Simulation summary

Within PBE+D3(BJ), SbNbTe₄ (P6̄m2) (1 GPa) is found to have a calculated E_gap of 0.00 eV.
Within PBEsol, PtNi3Al4 (R3) (at 6 GPa) is found to have a calculated E_gap of 0.00 eV.